Calculated properties

Formula  Space group  Theory  Remark  Result
In6AsO12  R-3  DFT-HSE06  -  max. abs. magnetic moment per O atom (within atomic spheres) 0.16 μB
BaLaSb2S6  P21/c  r²SCAN+rVV10  -  distance to the convex hull 0.0 meV per atom; cohesive energy of the solid 4.42 eV atom⁻¹; calculated density 4.62 g cm⁻³; formation enthalpy with spin-orbit coupling -1.365 eV atom⁻¹
NpNa2KO5  Immm  DFT-HSE06  -  calculated energy gap 3.18 eV
PtCsH2F8  P-1  DFT-r2SCAN  -  average volume per atom 16.5 Å3/atom
LaSiTe3  P21/c  r²SCAN+rVV10 shifted to the HSE06 gap  -  index of refraction at 589 nm along a principal axis tilted 3° from a 3.51; refractive index nb at 589 nm 3.56; refractive index at 589 nm nearly normal to the ab plane 3.56
MgCaBa3  Pm-3m  DFT-r2SCAN  -  minimum barium–magnesium bond distance d_min 3.88 angstrom; minimum barium–calcium bond distance d_min 4.11 angstrom; smallest barium–barium separation d_min 4.20 angstrom
In3Hf2  P4/m  DFT-r2SCAN  metallic, and in good metals electrons carry most of the heat  Pugh ratio (K/G) 1.81; longitudinal sound velocity 4.00 km s⁻¹; transverse speed of sound 2.26 km s⁻¹; mean sound velocity vm 2.51 km s⁻¹; TD 268 K; glass limit of κ_lat 0.61 W m-1 K-1
Na3CeNp2Te6  C2/m  r²SCAN+rVV10  -  minimum neptunium–tellurium bond distance d_min 3.16 angstrom; minimum cerium–tellurium bond distance d_min 3.18 angstrom; minimum sodium–tellurium bond distance d_min 3.23 angstrom
Ag2PdGeSe4  I-4  r²SCAN+rVV10  -  per-atom electron population of the occupied Ge(4p) states 2.2; per-atom electron population of the occupied Se(4p) states 4.5; Se 4p-band center vs. EF (occupied states) -3.50 eV
Ga2Pd2ScY  P-3m1  DFT-r2SCAN  -  minimum palladium–gallium bond distance d_min 2.55 angstrom; minimum scandium–palladium bond distance d_min 2.92 angstrom; minimum yttrium–gallium bond distance d_min 3.16 angstrom
Al8Cu3Y3  Immm  DFT-r2SCAN  -  real dielectric function ε1(633 nm) 3.4; imaginary part of the dielectric constant at a wavelength of 633 nm 28
Mn2U  Fd-3m  DFT-r2SCAN  -  unscreened Drude plasma frequency ħω_p 3.04 eV; position of the lowest plasmon resonance 10.69 eV; −Re(ε)/Im(ε) at a wavelength of 633 nm 0.26; percentage of solar radiation absorbed by an opaque slab 36 %; daylight transmission at 10 nm thickness 16 %; average imaginary part of the interband relative permittivity (800–2500 nm) 57